DFT results

| Formula | Case | Method | Remark | Calculated initial thin-slab band gap including surface states [eV] | Calculated electronic gap of the thin slab model at the TS geometry, counting surface states [eV] | Calculated band gap of the thin slab with adsorbed products, including surface states [eV] |
|---|---|---|---|---|---|---|
| Ge(100)-(2×1), with one H on each dimer atom | etch step (*Ge)2(*GeH)Ge(OH) + HF(g) → (*Ge)(*GeH)GeF(OH) + *GeH (HF breaking the Ge-Ge back bond), 1.28 nm² cell | r2SCAN+rVV10 | its k-points omit Γ, so the gap may be too wide | 1.39 | 1.32 | 1.41 |